First-principles data

Formula  Space group  Theory  Result
CsHgP  Cmcm, orthorhombic  r²SCAN+rVV10  density 5.61 g/cm³; energy above competing phases 82 meV/atom; cohesive energy 2.07 eV/atom
SrGaZrN3  R3m, rhombohedral  r²SCAN+rVV10  density 5.95 g/cm³; cohesive energy 5.47 eV/atom
KNbNiAs2  I-4m2, tetragonal  r²SCAN+rVV10  density 5.17 g/cm³; energy above competing phases 21 meV/atom; cohesive energy 4.33 eV/atom
CuGa5Se8  P-42m, tetragonal  r2SCAN  density 5.18 g/cm³; energy above competing phases 2 meV/atom; cohesive energy 3.40 eV/atom
Ba3YSb2O9  Immm, orthorhombic  r2SCAN  density 6.52 g/cm³; cohesive energy 5.43 eV/atom
TlSr2NbO6  P21/c  r2SCAN  density 6.75 g/cm³; energy above competing phases 0 meV/atom; cohesive energy 5.52 eV/atom
La3Os4Ge16  I4/mmm  r2SCAN  density 8.35 g/cm³; energy above competing phases 138 meV/atom; cohesive energy 4.86 eV/atom; states at Fermi level 0.42 per eV per atom
Ba3Pd2Bi2S  Cmcm, orthorhombic  r2SCAN  density 7.01 g/cm³; energy above competing phases 203 meV/atom; cohesive energy 3.77 eV/atom; states at Fermi level 0.34 per eV per atom
KW3O9  P6/mmm, hexagonal  r2SCAN  density 6.78 g/cm³; energy above competing phases 8 meV/atom; cohesive energy 6.23 eV/atom; states at Fermi level 0.11 per eV per atom
BeB2CN4  Cm, monoclinic  r²SCAN+rVV10  density 2.32 g/cm³; energy above competing phases 78 meV/atom; cohesive energy 6.36 eV/atom
Ti5AlC3H  R3m, rhombohedral  r2SCAN  density 4.34 g/cm³; energy above competing phases 49 meV/atom; cohesive energy 6.03 eV/atom; states at Fermi level 0.37 per eV per atom
Rb3BiS4  R3c  r2SCAN  density 3.68 g/cm³; cohesive energy 2.97 eV/atom
La9Sn3C2  P-3m1  PBEsol  density 6.96 g/cm³; states at Fermi level 0.80 per eV per atom
Rb2ZrOS2  Cmcm, orthorhombic  r²SCAN+rVV10  density 3.43 g/cm³; cohesive energy 4.81 eV/atom
K2BeSnSb2  Pm, monoclinic  r2SCAN  density 3.81 g/cm³; energy above competing phases 75 meV/atom; cohesive energy 2.65 eV/atom
half-Heusler ZrNiBi  -  r2SCAN  density 9.81 g/cm³; energy above competing phases 87 meV/atom; cohesive energy 4.58 eV/atom; states at Fermi level 0.65 per eV per atom